DFT results

When gaseous InH(NMe3) (name: hydrido(trimethylamine)indium) is calculated with ωB97M-V//ωB97X-D3(BJ), the ground-state spin multiplicity is 1. When an O atom (bonded to 1 In, 1 Ga and 1 Zn; 2.84 Å from the defect) at an O vacancy (charge 0; the missing O was bonded to 2 In and 1 Ga; nearest metals In at 1.9 Å, In at 1.9 Å, Ga at 3.0 Å, In at 3.1 Å and Ga at 3.5 Å) in a-InGaZnO4 is calculated with HSE06 on r2SCAN geometries (remark: such values missed their lab check; a learned potential made the glass), the quadrupole coupling C_Q of ¹⁷O is 5.20 MHz. When gaseous SnH3(OiPr) (name: trihydrido(isopropoxo)tin) is calculated with PBE0-D3(BJ)//ωB97X-D3(BJ) (remark: not checked against measurements), the vertical ionization energy is 9.30 eV, the adiabatic ionization energy is 8.72 eV, the adiabatic electron affinity is 0.10 eV and the anion vertical detachment energy is 1.65 eV. When bis(2,4-dimethylpentadienyl)ruthenium adsorbed on a full inhibitor layer of (dimethylamino)trimethylsilane (bound by SiMe3(NMe2) → SiC5H14N* + ½ H2; 1.9 per nm²), less one molecule per cell, on clean ruthenium (0001) surface (1.57 nm² cell) is calculated with r2SCAN+rVV10 (remark: not checked against measurements; the inhibitors move aside, over an unknown barrier), the molecular adsorption energy (negative if bound) is -2.16 eV. When vanadium incorporated on the silicon sublattice in zinc-blende Ge0.5Si0.5 (ordered model, charge -1, 2 unpaired electrons, no free-carrier scattering) is calculated with r2SCAN + T-matrix and Boltzmann transport (remark: this method missed its lab check on dopants that give free carriers; leaves out scattering by the defect's spin or reorientation; the real, disordered material conducts heat much less well), the threshold defect concentration (lowering the lattice thermal conductivity at 300 K by 10%) is 3.4e+18 cm⁻³ and the threshold defect concentration (lowering the lattice thermal conductivity at 300 K by 50%) is 5.5e+19 cm⁻³. When the carbon monovacancy (V_C) in 4H-SiC (4H polytype, hexagonal (h) C site, charge +2, no free-carrier scattering, 1e20 defects/cm³, averaged over directions) is calculated with PBEsol (partly with r2SCAN force constants) + T-matrix and Boltzmann transport (remark: the same calculation in r2SCAN missed its lab check on dopants that give free carriers; the defect's scattering is probably a little low; from a small supercell, whose images affect the defect strongly; a lower structure may have been missed; this charge state may not be the stable one), the lattice thermal conductivity at 200 K is 281 W/(m K), the lattice thermal conductivity at 400 K is 125 W/(m K) and the lattice thermal conductivity at 600 K is 86.0 W/(m K). We ran r2SCAN with HSE06 band edges on interstitial argon in CuAu-I Ga0.5Al0.5As (an ordered alloy) (remark: a lower state may be missing) and found that its only stable charge is 0.00 e. When perovskite SrHfO3 with 1 Mg_Hf and 2 Nb_Hf substitutions in 8 formula units (lowest arrangement found, stress-free, space group P-1) is calculated with r2SCAN+rVV10 (remark: not checked against measurements), the mean bond length of Sr is 2.704 Å, the shortest bond of Sr is 2.485 Å, the effective coordination number of Sr is 8.8, the largest displacement of Sr from its ideal site is 0.23 Å, the mean bond length of Mg is 2.086 Å and the shortest bond of Mg is 2.031 Å. We ran RPBE//rev-vdW-DF2 on the (1 0 3) surface of tetragonal Al3Ta (space group I4/mmm) (outer planes as cut: Al/Ta/Al/Al at depths of 0.0/0.6/1.1/1.7 Å, axes: 3.8 × 3.8 × 8.6 Å) (remark: not checked against measurements) and found that its surface energy (at mid-range chemical potentials) is 2.4 J/m2. When a neutral P atom on Si's site in clean Si(001)-(2×1) surface with As as the topmost atomic layer (2.36 nm² cell) is calculated with r2SCAN+rVV10, the mean length of the P atom's bonds to the host (in the second atomic layer) is 2.43 Å, the mean length of the P atom's bonds to the host (in the third atomic layer (between the dimer rows)) is 2.39 Å, the mean length of the P atom's bonds to the host (in the third atomic layer (under a dimer row)) is 2.29 Å, the mean length of the P atom's bonds to the host (in the fourth atomic layer (between the dimer rows)) is 2.38 Å, the mean length of the P atom's bonds to the host (in the fourth atomic layer (under a dimer row)) is 2.31 Å and the mean length of the P atom's bonds to the host (in the sixth atomic layer) is 2.35 Å. When the reaction H* + H* → H2(g) (recombinative desorption) at two bonded surface atoms (Ga-H and N-H) on otherwise uncovered (11-20) surface of GaN (1.14 nm² cell) is calculated with transition-state theory on HSE06-D3(BJ)//r2SCAN+rVV10 (remark: r2SCAN+rVV10 missed its lab check on barriers), the log10 of the rate constant of crossing the barrier in s⁻¹ (700 °C) is 2.6, the log10 of the rate constant of crossing the barrier in s⁻¹ (900 °C) is 4.4 and the log10 of the rate constant of crossing the barrier in s⁻¹ (1100 °C) is 5.7. We ran PBEsol ΔSCF on r2SCAN+rVV10 geometries on an N atom (in C9H17N2Zr; bonded to 2 C and Zr, and to Ir of the surface; one of 2 alike) of reacted ZrCp(NMe2)3 (split into C9H17N2Zr (on Ir) and C2H6N (on Ir)) on bare Ir(111) (coverage 0.98 per nm²) (remark: its lab check passed, but had no case like this; other products may be lower) and found that its core-level N 1s binding energy (from the Fermi level, calibrated to one measured line) is 398.82 eV. We ran LAK ΔSCF on r2SCAN geometries on a Ti atom (bonded to 1 C at 1.88 Å and 5 N at 2.10 to 2.44 Å; bonded to the added C; 0.3 Å outside the electrode's outer plane) at C on O's site (2.2 Å into the monoclinic HfO2(010) from the electrode's outer plane) in a stack of stack of HfO2 (monoclinic, (010) orientation) between TiN(001) electrodes with its oxygen content raised by 3.7 atoms/nm² (remark: atoms' shifts narrowly missed their lab check; one small model of the interface) and found that its core-level Ti 2p3/2 binding energy (from the Fermi level, calibrated to one measured line) is 455.23 eV and its core-level Ti 2p binding-energy shift (relative to the mean line inside the electrode without the defect) is 0.40 eV. When gaseous CuH(dmap) (dmap: 1-dimethylamino-2-propoxide) is calculated with ωB97X-D3(BJ), the dipole moment is 4.64 D. When a 2-atom Cu cluster on bare InP(110) (unreacted with the surface) is calculated with HSE06+D3(BJ)//r2SCAN+rVV10 (remark: the same calculation in r2SCAN+rVV10 missed its lab check; rests on an intact structure that is metastable against reacting with the surface), the energy of the heaped or upright form less the flat-lying form is 0.88 eV. We ran DFT-PBEsol on C dopant at the coincidence-matched Ru(0001)–Ti(0001) heterointerface (one solute atom per 1.01 nm², matched at 16:13 surface cells, rotated by 13.9°, Ti strained by 2.2% and 2.2%) (remark: the same calculation in r2SCAN missed its lab check; an idealized interface, with no sites tried inside the Ti; a lower, rearranged form isn't counted; the conductor would break within itself first) and found that its Rice-Wang change in the work of separation per solute atom (negative if embrittling) (solute on the Ti fracture surface) is -0.35 eV.